Calculated properties

compound & symmetry & method & bulk elastic modulus [GPa] \\
\hline
Ag2In3 & P-3m1 & MACE-MPA-0 (machine-learned potential) & 46 \\
CdHgSSe & P3m1, no. 156 & Stillinger-Weber (force field) & 59 \\
ordered NaBr$_{0.25}$Cl$_{0.75}$ & Pm-3m, no. 221 & MACE-MPA-0 (machine-learned potential) & 21 \\
CoNiAl$_2$ & P2$_1$, no. 4 & EAM (force field) & 176 \\
In$_5$GaSbPAs$_4$ & Pm, no. 6 & MACE-MPA-0 (machine-learned potential) & 50 \\
Ge$_5$C$_3$ & P-43m, no. 215 & PBE & 124 \\
WMoTe4 & Cm & PBE+D3(BJ) & 48 \\
CaMgC$_2$N$_4$ & C2/m, no. 12 & PBEsol & 87 \\
CdZn$_3$S$_2$Se$_2$ & P3m1, no. 156 & PET-OMat-S+D3(BJ) (machine-learned potential) & 63 \\
FeCoB$_2$ & Amm2, no. 38 & MACE-MPA-0 (machine-learned potential) & 245 \\
Mg$_4$Sn$_3$SiN$_8$ & P3m1, no. 156 & PET-OMAD-S+D3(BJ) (machine-learned potential) & 134 \\
HfZrNbN$_3$ & I4mm, no. 107 & PET-OMat-S (machine-learned potential) & 261 \\
LaTiSi$_2$ & Pmn2$_1$, no. 31 & PET-MAD-S 1.6 (machine-learned potential) & 88 \\
LaLuRh6B4 & P6/mmm & PBE & 206 \\
W2MoGeSi5 & Cm & PET-OMat-S (machine-learned potential) & 202 \\
rock-salt YN & - & PET-MAD-S 1.6 (machine-learned potential) & 149 \\